Calculated properties

Calculations on the gas-phase acac-for-silyl exchange Pt(acac)2 + SiH2Cl2 → Pt(SiHCl2)(acac) + Hacac (Hacac: acetylacetone (enol), acac: acetylacetonate) with PBE0-D3(BJ)//ωB97X-D3(BJ) (remark: not checked against measurements; an atom bridges the metal and another atom in the product) yield an enthalpy change from reactants to products at 298 K of 36.2 kJ/mol. With CCSD(T)//ωB97X-D3(BJ), we obtain for Al(NH2)2Cl + NH3 → Al(NH2)3 + HCl (gas-phase protonolysis) an enthalpy change from reactants to products at 298 K of 78.9 kJ/mol. Calculations on the exchange reaction In(CH3)3(g) + GeH4(g) → InH(CH3)2(g) + GeH3CH3(g) with CCSD(T)//ωB97X-D3(BJ) (remark: not checked against measurements) yield an enthalpy change from reactants to products at 298 K of -4.8 kJ/mol. With ωB97M-V//ωB97X-D3(BJ), we obtain for the gas-phase ligand exchange Si(CH2CH3)2(CH3)2 + Zn(C2H5)2 → Si(CH2CH3)3(CH3) + Zn(C2H5)(CH3) (remark: not checked against measurements) an enthalpy change from reactants to products at 298 K of -10.4 kJ/mol, a reaction free energy ΔG at 100 °C and 1 bar of -10.0 kJ/mol, a reaction free energy ΔG at 200 °C and 1 bar of -9.7 kJ/mol, a reaction free energy ΔG at 300 °C and 1 bar of -9.3 kJ/mol and a reaction free energy ΔG at 400 °C and 1 bar of -8.9 kJ/mol. Calculations on WO(CH3O)2F2 + CH3OH → WO(CH3O)3F + HF (gas-phase protonolysis) with ωB97M-V//ωB97X-D3(BJ) (remark: this method missed its lab check on transition metals' reaction enthalpies) yield an enthalpy change from reactants to products at 298 K of 20.0 kJ/mol, a reaction free energy ΔG at 100 °C and 1 bar of 29.5 kJ/mol, a reaction free energy ΔG at 200 °C and 1 bar of 32.3 kJ/mol, a reaction free energy ΔG at 300 °C and 1 bar of 35.0 kJ/mol and a reaction free energy ΔG at 400 °C and 1 bar of 37.7 kJ/mol. With CCSD(T)//ωB97X-D3(BJ), we obtain for the gas-phase oxidative addition RuCl2(CO)2 + N2H4 → Ru(NH2)2Cl2(CO)2 (remark: the same calculation in ωB97M-V missed its lab check on transition metals' reaction enthalpies) an enthalpy change from reactants to products at 298 K of -110.8 kJ/mol. With PW6B95-D3(BJ)//ωB97X-D3(BJ), we obtain for In(CH3O)F2 + CH3OH → In(CH3O)2F + HF (gas-phase protonolysis) an enthalpy change from reactants to products at 298 K of 28.0 kJ/mol. Calculations on the gas-phase oxidative addition RuCl2(CO)2 + SiH2Cl2 → RuH(SiHCl2)Cl2(CO)2 with CCSD(T)//ωB97X-D3(BJ) (remark: the same calculation in ωB97M-V missed its lab check on transition metals' reaction enthalpies; a species has a lower, rearranged form; a species has a lower isomer) yield an enthalpy change from reactants to products at 298 K of -55.0 kJ/mol. With ωB97M-V//ωB97X-D3(BJ), we obtain for AlF3 + SiHCl → Al(SiHClF)F2 (insertion, gas phase) an enthalpy change from reactants to products at 298 K of -138.5 kJ/mol, a reaction free energy ΔG at 100 °C and 1 bar of -84.8 kJ/mol, a reaction free energy ΔG at 200 °C and 1 bar of -69.6 kJ/mol, a reaction free energy ΔG at 300 °C and 1 bar of -54.5 kJ/mol and a reaction free energy ΔG at 400 °C and 1 bar of -39.3 kJ/mol. With ωB97M-V//ωB97X-D3(BJ), we obtain for the abstraction reaction AlH(CH3)2 + F → AlH(CH2)(CH3) + HF in the gas phase an enthalpy change from reactants to products at 298 K of -150.1 kJ/mol, a reaction free energy ΔG at 100 °C and 1 bar of -154.9 kJ/mol, a reaction free energy ΔG at 200 °C and 1 bar of -156.8 kJ/mol, a reaction free energy ΔG at 300 °C and 1 bar of -158.8 kJ/mol and a reaction free energy ΔG at 400 °C and 1 bar of -160.8 kJ/mol. Calculations on the gas-phase oxidative addition RuCl4 + N2H4 → Ru(NH2)2Cl4 with PBE0-D3(BJ)//ωB97X-D3(BJ) (remark: the same calculation in ωB97M-V missed its lab check on transition metals' reaction enthalpies; a ground state's spin is unsure; spin-contaminated; a species has a lower, rearranged form; the path may end in a higher isomer of the product) yield an enthalpy change from reactants to products at 298 K of -23.0 kJ/mol. With ωB97M-V//ωB97X-D3(BJ), we obtain for the gas-phase oxidative addition WCp2 + N2H4 → W(NH2)2Cp2 (remark: this method missed its lab check on transition metals' reaction enthalpies; strong spin-orbit coupling is left out) an enthalpy change from reactants to products at 298 K of -240.2 kJ/mol, a reaction free energy ΔG at 100 °C and 1 bar of -171.5 kJ/mol, a reaction free energy ΔG at 200 °C and 1 bar of -154.0 kJ/mol, a reaction free energy ΔG at 300 °C and 1 bar of -137.0 kJ/mol and a reaction free energy ΔG at 400 °C and 1 bar of -120.4 kJ/mol. Calculations on the gas-phase ligand exchange Mo(CH2CHCH2)4 + AlH3 → MoH(CH2CHCH2)3 + AlH2(CH2CHCH2) with PBE0-D3(BJ)//ωB97X-D3(BJ) (remark: not checked against measurements) yield an enthalpy change from reactants to products at 298 K of 8.2 kJ/mol. Calculations on MoO2Br2 + HCOOH → MoO(HCOO)(OH)Br2 (addition, gas phase) with r²SCAN-D4//ωB97X-D3(BJ) (remark: not checked against measurements) yield an enthalpy change from reactants to products at 298 K of -7.8 kJ/mol. Calculations on the gas-phase protolysis Ru(CH2CHCH2)2(cod) + HCOOH → Ru(CH2CHCH2)(HCOO)(cod) + CH3CHCH2 (cod: 1,5-cyclooctadiene) with PW6B95-D3(BJ)//ωB97X-D3(BJ) (remark: the same calculation in ωB97M-V missed its lab check on transition metals' reaction enthalpies) yield an enthalpy change from reactants to products at 298 K of -27.2 kJ/mol. Calculations on PtF6 + HCOOH → Pt(HCOO)F5 + HF (gas-phase protonolysis) with PW6B95-D3(BJ)//ωB97X-D3(BJ) (remark: the same calculation in ωB97M-V missed its lab check on transition metals' reaction enthalpies; strong spin-orbit coupling is left out) yield an enthalpy change from reactants to products at 298 K of -83.9 kJ/mol. Calculations on the protolysis reaction RuCl4(g) + (CH3)3CNH2(g) → Ru((CH3)3CNH)Cl3(g) + HCl(g) with PW6B95-D3(BJ)//ωB97X-D3(BJ) (remark: the same calculation in ωB97M-V missed its lab check on transition metals' reaction enthalpies; a ground state's spin is unsure) yield an enthalpy change from reactants to products at 298 K of -41.2 kJ/mol. With PW6B95-D3(BJ)//ωB97X-D3(BJ), we obtain for the gas-phase ligand exchange Cu(iPr-amd) + Al(N(CH3)2)3 → Cu(N(CH3)2) + Al(N(CH3)2)2(iPr-amd) (iPr-amd: N,N'-diisopropylacetamidinate) (remark: not checked against measurements) an enthalpy change from reactants to products at 298 K of -25.2 kJ/mol. With PBE0-D3(BJ)//ωB97X-D3(BJ), we obtain for the gas-phase ligand exchange AlHCl2 + BH3 → AlH2Cl + BH2Cl (remark: not checked against measurements) an enthalpy change from reactants to products at 298 K of 54.0 kJ/mol. With r²SCAN-D4//ωB97X-D3(BJ), we obtain for the gas-phase reaction Mo(CO)5 + Si(NH2)(OSiH3)3 → MoH(NHSi(OSiH3)3)(CO)5 (second reactant: a molecular model of an amino group on oxide; surface modeled: silicon oxynitride) (remark: not checked against measurements; the pair has a much lower bound form, so the molecule may stay on the site instead; the path may end in a higher isomer of the product) an enthalpy change from reactants to products at 298 K of 23.6 kJ/mol. With CCSD(T)//ωB97X-D3(BJ), we obtain for the exchange reaction GeH4(g) + SiH2I2(g) → GeH3I(g) + SiH3I(g) (remark: not checked against measurements) an enthalpy change from reactants to products at 298 K of 2.6 kJ/mol. With PW6B95-D3(BJ)//ωB97X-D3(BJ), we obtain for the gas-phase ligand exchange Hf(N(CH3)2)3Cp + AlH3 → HfH(N(CH3)2)2Cp + AlH2(N(CH3)2) (remark: not checked against measurements) an enthalpy change from reactants to products at 298 K of -12.6 kJ/mol. Calculations on the gas-phase abstraction Si(CH3)4 + O → Si(CH2)(CH3)3 + OH with CCSD(T)//ωB97X-D3(BJ) yield an enthalpy change from reactants to products at 298 K of -2.4 kJ/mol. Calculations on Zr(NH2)3Cl + NH3 → Zr(NH2)4 + HCl (gas-phase protonolysis) with CCSD(T)//ωB97X-D3(BJ) (remark: the same calculation in ωB97M-V missed its lab check on transition metals' reaction enthalpies) yield an enthalpy change from reactants to products at 298 K of 110.7 kJ/mol.